r²SCAN gives Cr2 O16 P5 [P2/c] a magnetisation of 0.19 T.
DD-RSH-CAM gives a Nb substitutional on Ti (Nb_Ti) in ecandrewsite (zinc metatitanate) a transition level above valence band (+1/0) of 4.41 eV, a transition level below conduction band (+1/0) of 1.65 eV, a transition level above valence band (0/-1) of 5.43 eV and a transition level below conduction band (0/-1) of 0.63 eV.
r²SCAN gives the (001) surface of YHfAu4 [P4/mmm] (ending in Au over Y) a work function of 4.73 eV.
HSE06 predicts that the (11-2) surface of YSc3(BO3)4 [P-1] (ending in 4 O over YSc3B4O4, from the bulk band edges) has an electron affinity of 1.91 eV.
r2SCAN with HSE06 band edges gives O vacancy in Ba3ZnON2 [P4/mmm] (in the growth that favours it most) (remark: further charges may be stable) a formation energy with Fermi level at valence band top (charge +1) of -0.35 eV and a formation energy with Fermi level at valence band top (charge 0) of 0.94 eV.
r2SCAN with HSE06 band edges gives a Sn-on-In antisite (Sn_In) in In2 O5 Sn1 [Cmcm] (under the most favorable growth conditions for the defect) a formation energy with Fermi level at valence band top (charge +1) of -2.96 eV and a formation energy with Fermi level at valence band top (charge 0) of -0.07 eV.
r²SCAN predicts that As1 La2 O2 P1 Pd2(100) surface [P4mm] (LaPdPO-terminated, with LaPdAsO beneath) has a work function of 3.58 eV.
r2SCAN with HSE06 band edges gives a F substitutional on O (F_O) in tetragonal strontium magnesium molybdate (Wyck. 8h, x/a = 0.22, y/b = 0.29, z/c = 0) (remark: further charges may be stable) a transition level above valence band (+1/0) of 2.88 eV and a transition level below conduction band (+1/0) of 0.66 eV.
HSE06 predicts that Ge1 N4 Si1 Zn2(10-1) surface [P2_1] (terminated by N (out of ZnN), with Zn (out of ZnN) and Zn beneath, from the bulk band edges) has an electron affinity of 2.89 eV.
r2SCAN+rVV10 gives a random alloy of Cd0.875Zn0.125GeAs2 [I-42d] a formation energy of -0.14 eV/atom.
r²SCAN gives K2NiF4-type distrontium ruthenate a site moments (Ru) of 1.09 μB.
HSE06 predicts that Mg1 S1 Se1 Zn1(10-14) surface [R3m] (Mg-terminated, with SeS beneath, from the bulk band edges) has an electron affinity of 3.00 eV.